DFT results

4H-SiC (P63mc), vanadium (V, which isn't a vacancy) on Si's site, 4H polytype, charge 0, spin 1/2, on the quasi-cubic site of Si, about Cs symmetry, nucleus: V with 4 C at 1.95 to 1.99 Å, part of the defect and with the most spin by r2SCAN on HSE06 geometries (remark: transition-metal guests' couplings missed their lab check; the orbital term is left out, and may be large) → Fermi contact contribution to the ⁵¹V hyperfine coupling -13.7 MHz, b(⁵¹V) (A∥ = a + 2b) -81.6 MHz